{"compound": "monoclinic CdAsBr", "space_group": "P21/m", "method": "HSE06+D3(BJ)", "mean atomic volume [Å3/atom]": 27.9}
{"compound": "tetragonal ordered Hf0.5Ti0.5Pd3Zn2", "space_group": "I4/mmm", "method": "GGA-PBEsol", "bulk modulus B [GPa]": 167}
{"compound": "triclinic ordered NaIn0.5Al0.5Se0.5S1.5", "space_group": "P1", "method": "r2SCAN+SOC", "remark": "doubtful", "m_h* (harmonic average over directions) [m_e]": 0.774}
{"compound": "Ti2WPd", "space_group": "P4/mmm", "method": "r2SCAN meta-GGA", "ρ(300 K) [μΩ·cm]": 17.9}
{"compound": "La3Tl3S3TeSe2", "space_group": "Cm", "method": "PET-OMat-S (machine-learned potential)", "polycrystalline transverse sound velocity [km/s]": 1.653, "Debye temperature Θ_D from the average sound velocity [K]": 171.9}
{"compound": "orthorhombic KAuSeS", "space_group": "Pmc21", "method": "r2SCAN+D3(BJ)", "remark": "doubtful: it includes the strain energy of another functional's geometry", "mixing energy relative to KAuSe2 and KAuS2 in the P4/mbm structure [meV/atom]": 3.048}
{"compound": "trigonal BaZn2N2", "space_group": "P-3m1", "method": "GGA-PBEsol", "lowest q = 0 optical phonon frequency ν_opt (minus sign if imaginary) [cm^-1]": 92.74}
{"compound": "orthorhombic ordered In0.5Ga0.5As0.75Sb0.25", "space_group": "Amm2", "method": "r2SCAN meta-GGA", "lattice parameter a [Å]": 4.224, "lattice constant b [Å]": 8.498, "c lattice constant [Å]": 12.09, "density [g/cm3]": 5.476, "average nearest-neighbor distance ⟨d_NN⟩ [Å]": 2.551, "average distance between In and its 4 nearest neighbours [Å]": 2.674}
{"compound": "BeZn3Se2STe", "space_group": "Cm", "method": "PET-MAD-S 1.6 (machine-learned potential)", "lowest q = 0 optical phonon frequency ν_opt (minus sign if imaginary) [cm^-1]": 73.34}
{"compound": "trigonal Sn3S4Te2", "space_group": "P-3m1", "method": "r2SCAN+rVV10", "elastic constant C33 [GPa]": 28.33, "elastic constant C44 [GPa]": 7.72, "polycrystalline Poisson's ratio ν (Hill average)": 0.305}
{"compound": "tetragonal NaCuAl2Se4", "space_group": "I-4", "method": "GGA-PBEsol", "electron band mass [m_e]": 0.16}
{"compound": "Hf5S3Se5Te2", "space_group": "P3m1", "system": "+3% biaxial strain in the (0001) plane", "method": "r2SCAN+D3(BJ)", "mean atomic volume [Å3/atom]": 26.5}
{"compound": "cubic Li3Tl", "space_group": "Fm-3m", "system": "at 3 GPa", "method": "BEEF-vdW", "density of states N(E) averaged over approximately E_F ± 0.2 eV [states/eV per atom]": 0.366, "Fermi-surface average of v_F [10⁵ m/s]": 8.899}
{"compound": "rhombohedral Sr4Te3", "space_group": "R-3m", "method": "r2SCAN meta-GGA", "mean atomic volume [Å3/atom]": 41.5}
{"compound": "monoclinic Au2HgSnSeTe3", "space_group": "Cm", "method": "GGA-PBEsol", "mean atomic volume [Å3/atom]": 31.1}
{"compound": "cubic NbVTa2", "space_group": "Fm-3m", "method": "MACE-MPA-0 (machine-learned potential)", "mean atomic volume [Å3/atom]": 17.0}
{"compound": "orthorhombic PdPtGeSi", "space_group": "Pmc21", "method": "MACE-MPA-0 (machine-learned potential)", "modulus of rigidity (Hill average) [GPa]": 51.49, "Hill-averaged Young's modulus [GPa]": 138.2, "polycrystalline Poisson's ratio ν (Hill average)": 0.342, "polycrystalline longitudinal sound velocity [km/s]": 4.500, "polycrystalline transverse sound velocity [km/s]": 2.206, "Debye temperature Θ_D from the average sound velocity [K]": 294.1}
{"compound": "hexagonal TiNi6Si4", "space_group": "P-6m2", "method": "r2SCAN meta-GGA", "phonon contribution to the basal-plane electrical resistivity at 300 K [μΩ·cm]": 64.82, "phonon-limited resistivity along the c axis at 300 K [μΩ·cm]": 37.66, "e-ph coupling constant": 0.301, "conduction-electron mean free path at 300 K [nm]": 4.398}
{"compound": "Ba2ZrNbO6", "space_group": "Fm-3m", "system": "at 2 GPa", "method": "GGA-PBEsol", "density of states N(E) averaged over approximately E_F ± 0.2 eV [states/eV per atom]": 0.203}
{"compound": "tetragonal TiNb2Sb", "space_group": "P42/mmc", "method": "r2SCAN meta-GGA", "calculated bandgap energy [eV]": 0.00}
{"compound": "tetragonal Cd2GeS4", "space_group": "I-4", "method": "HSE06 hybrid DFT", "remark": "without LO-TO splitting", "highest Γ-point phonon frequency [cm^-1]": 392}
{"compound": "orthorhombic LaSc3", "space_group": "Cmmm", "method": "GGA-PBEsol", "lattice parameter a [Å]": 6.656, "lattice constant b [Å]": 9.111, "c lattice constant [Å]": 3.375, "density [g/cm3]": 4.443, "average nearest-neighbor distance ⟨d_NN⟩ [Å]": 3.287}
{"compound": "monoclinic ScAg3As2O8", "space_group": "C2/m", "system": "at 8 GPa", "method": "SevenNet-0 (machine-learned potential)", "remark": "without LO-TO splitting", "highest Γ-point phonon frequency [cm^-1]": 841}
{"compound": "monoclinic Hf3Se4Te2", "space_group": "C2/m", "system": "-4.5% biaxial strain in the (100) plane", "method": "HSE06+D3(BJ)", "mean atomic volume [Å3/atom]": 24.6}